{"formula": "GaN/SiO₂ heterostructure formed on the polar surfaces of GaN", "case": "O vacancy (charge +2; 3.6 Å into the amorphous SiO2 from the interface at the Ga face (0001) of GaN; nearest its centre are O at 2.3 Å, O at 2.5 Å and Si at 2.5 Å) in a stack", "xc": "PBEsol on HSE06 geometries", "remark": "atoms' shifts narrowly missed their lab check; one small model of the interface; atoms move off their sites", "defect-induced O 1s core-level binding-energy shift without final-state effects, for an individual atom 2.8 Å from the defect centre [eV]": 1.72, "defect-induced ΔE_B(Si 2p) (initial state, one atom 2.8 Å from the defect center, lower of 2 distinct values there) [eV]": 0.76, "initial-state Si 2p core-electron binding energy shift (ΔCEBE) induced by the defect on one atom lying 2.8 Å from its centre, the higher in value of 2 classes at that radius [eV]": 1.92, "defect-induced O 1s core-level binding-energy shift without final-state effects, for an individual atom 2.9 Å from the defect centre [eV]": 1.61, "defect-induced Si 2p core-level binding-energy shift without final-state effects, for an individual atom 2.9 Å from the defect centre [eV]": 1.34, "defect-induced O 1s core-level binding-energy shift without final-state effects, for an individual atom 3.1 Å from the defect centre [eV]": 1.53}